{"formula": "HfTi5C3", "sg": "P31m", "xc": "PET-OMAD-S (machine-learned potential)", "second-order elastic constant C44 [GPa]": 48.20, "VRH Poisson's ratio": 0.254}
{"formula": "Ti6O", "sg": "P-31m", "xc": "WC", "density of states within about 0.2 eV of the Fermi energy [states/eV per atom]": 0.780}
{"formula": "CuAuSn", "sg": "F-43m", "xc": "PBEsol", "K0 [GPa]": 105}
{"formula": "Zn2HgSe2Te", "sg": "Cm", "xc": "SOGGA", "formation energy from the elements [eV atom⁻¹]": -0.36}